DFT results

Q: What does r²SCAN + T-matrix and Boltzmann transport give for Fe in an interstitial position in cubic diamond (C) (charge -2, no free-carrier scattering, 1e20 defects/cm³) (remark: this method missed its lab check on dopants that give free carriers)?
A: The lattice thermal conductivity at 300 K with defect scattering from force-constant changes only (defect mass neglected) is 591 W/(m K).

Q: What does HSE06 (partly with r²SCAN force constants) + T-matrix and Boltzmann transport give for N substituting for As in ZB GaAs (neutral) (remark: the same calculation in r2SCAN missed its lab check)?
A: The κL at 300 K with 1 × 10¹⁷ defects/cm³ is 46.2 W/(m K), the lattice thermal conductivity at 300 K for a defect concentration of 1 × 10¹⁸ cm⁻³ is 45.9 W/(m K), the phonon thermal conductivity at 300 K and a defect density of 1 × 10¹⁹ cm⁻³ is 44.0 W/(m K), the κ_latt(300 K) at a defect concentration of 1×10²⁰ cm⁻³ is 33.9 W/(m K) and the phononic thermal conductivity at 300 K with 1 × 10²¹ defects per cubic centimetre is 17.7 W/(m K).

Q: What does HSE06 (partly with r²SCAN force constants) + T-matrix and Boltzmann transport give for Sb on Ge's site in rutile GeO2 (space group P42/mnm) (charge +1, no free-carrier scattering, 1e20 defects/cm³, averaged over directions) (remark: the same calculation in r2SCAN missed its lab check on dopants that give free carriers)?
A: The lattice thermal conductivity κL at 300 K in the mass-only approximation for defect scattering is 48.0 W/(m K).

Task: estimate the PBEsol (partly with r²SCAN force constants) + T-matrix and Boltzmann transport result for Na substituting for Al in alpha-Al₂O₃ (space group R-3c) (charge -2, no free-carrier scattering, 1e20 defects/cm³) (remark: the same calculation in r2SCAN missed its lab check on dopants that give free carriers; the defect's scattering is probably a little low).
Answer: 300 K lattice thermal conductivity k⊥c 31.3 W/(m K) and lattice contribution to the thermal conductivity in the c direction at 300 K 31.5 W/(m K)

Task: estimate the HSE06 (partly with r²SCAN force constants) + T-matrix and Boltzmann transport result for Al in an interstitial position in diamond-cubic Ge (charge +1, no free-carrier scattering, 1e20 defects/cm³) (remark: the same calculation in r2SCAN missed its lab check on dopants that give free carriers; from a small supercell, whose images affect the defect strongly).
Answer: lattice thermal conductivity at 300 K with defect scattering from force-constant changes only (defect mass neglected) 47.8 W/(m K)

Task: estimate the HSE06 (partly with r²SCAN force constants) + T-matrix and Boltzmann transport result for As substituting for B in zincblende BP (space group F-43m) (charge +1, 1 unpaired electron, no free-carrier scattering) (remark: the same calculation in r2SCAN missed its lab check on dopants that give free carriers; leaves out scattering by the defect's spin or reorientation; from a small supercell, whose images affect the defect strongly).
Answer: κL at 300 K with 1 × 10¹⁷ defects/cm³ 528 W/(m K), lattice thermal conductivity at 300 K for a defect concentration of 1 × 10¹⁸ cm⁻³ 488 W/(m K), phonon thermal conductivity at 300 K and a defect density of 1 × 10¹⁹ cm⁻³ 357 W/(m K), κ_latt(300 K) at a defect concentration of 1×10²⁰ cm⁻³ 160 W/(m K) and phononic thermal conductivity at 300 K with 1 × 10²¹ defects per cubic centimetre 50.9 W/(m K)

Task: estimate the r²SCAN + T-matrix and Boltzmann transport result for Fe substituting for Si in β-Si₃N₄ (space group P6₃/m) (charge -2, 4 unpaired electrons, no free-carrier scattering, 1e20 defects/cm³) (remark: this method missed its lab check on dopants that give free carriers; the defect's scattering is probably a little low; leaves out scattering by the defect's spin or reorientation; may not be converged in the phonon mesh; this method makes the pure crystal's conductivity far too high).
Answer: 300 K lattice thermal conductivity k⊥c 53.9 W/(m K) and lattice contribution to the thermal conductivity in the c direction at 300 K 92.2 W/(m K)

Task: estimate the PBEsol (partly with r²SCAN force constants) + T-matrix and Boltzmann transport result for W substituting for Sn in cassiterite (SnO₂) (charge +2, no free-carrier scattering, 1e20 defects/cm³) (remark: the same calculation in r2SCAN missed its lab check on dopants that give free carriers; the defect's scattering is probably a little low; the change in the bonds probably reaches beyond the atoms calculated).
Answer: 300 K lattice thermal conductivity k⊥c 23.7 W/(m K) and lattice contribution to the thermal conductivity in the c direction at 300 K 33.4 W/(m K)